{"compound": "Mg2SnZnO4", "space_group": "I4mm", "method": "PBEsol", "average volume per atom [Å³ per atom]": 12}